DFT results

optB88-vdW run on CaCuP(11-20) surface (P63/mmc), 6.0 Å slab finished: electron affinity = 3.51 eV
LDA run on GaSBr (Pmmn), atomically thin sheet, 1L nanosheet finished: electron affinity = 5.25 eV
PBE run on MoS2, atomically thin sheet finished: electron affinity = 4.03 eV
MS2 run on SnGe3Te4(010) surface (Cm), 4.2 Å slab finished: electron affinity = 4.03 eV
rev-vdW-DF2 run on Sc2AlN3 (I4/mmm), (110) surface, 11.0 Å film finished: electron affinity = 3.22 eV
PBE run on WSSe, sheet (remark: doubtful) finished: electron affinity = 3.36 eV
PBE+D3 run on Na3Li3Sb2(11-20) surface (P3m1), 10.1 Å slab finished: electron affinity = 2.67 eV
PBEsol run on W2SeTe3, atomically thin sheet (remark: doubtful) finished: electron affinity = 4.46 eV
HSE06 run on ScAl5N6(010) surface (C2/m), 13.2 Å slab finished: electron affinity = 3.42 eV
HSE06@PBE run on SnGeO4 (P21/c), (001) surface, 5.1 Å film finished: electron affinity = 6.17 eV
PBE run on wurtzite BeSe(11-20) surface, 3.7 Å slab finished: electron affinity = 2.71 eV
rVV10 run on MoSSe (Pnma), atomically thin sheet, thickness of 3 layers finished: electron affinity = 4.31 eV